Simulation summary

Compound; Symmetry; System; Method; Remark; Result
tetragonal garnet CaGeO3; -; N-on-O substitution (NO), 16f site, fractional coordinates 0.14, 0.47, 0.56; r2SCAN with HSE06 band edges; further charges may be stable; free-to-bound emission linewidth at 300 K (electron capture in charge state 0) 0.69 eV
ZnBaO2(0001) surface; P3121; outermost layer half a plane of Ba, subsurface O, from the bulk band edges; r2SCAN; -; conduction band minimum below the vacuum level 1.42 eV